{"formula": "Ni3PtSe8", "sg": "No. 166", "xc": "r2SCAN+rVV10", "shear modulus [GPa]": 16.2, "Young's modulus [GPa]": 43.7, "Poisson ratio": 0.35, "density [g/cm³]": 6.90, "hydrostatic bulk modulus [GPa]": 37.2, "universal anisotropy index": 17}
{"formula": "Na2Ti3Cl8", "sg": "No. 12", "xc": "r2SCAN+U", "shear modulus [GPa]": 9.9, "Young's modulus [GPa]": 26.2, "Poisson ratio": 0.32, "density [g/cm³]": 2.47, "hydrostatic bulk modulus [GPa]": 24.7, "universal anisotropy index": 0.84}
{"formula": "Sc3Ni2IrSn3", "sg": "P-62m", "xc": "r²SCAN", "shear modulus [GPa]": 51.6, "Young's modulus [GPa]": 136, "Poisson ratio": 0.31, "density [g/cm³]": 8.10, "hydrostatic bulk modulus [GPa]": 117, "universal anisotropy index": 1.6}
{"formula": "LaHfSbO6", "sg": "No. 149", "xc": "r²SCAN", "shear modulus [GPa]": 57.2, "Young's modulus [GPa]": 151, "Poisson ratio": 0.32, "density [g/cm³]": 6.84, "hydrostatic bulk modulus [GPa]": 132, "universal anisotropy index": 0.72}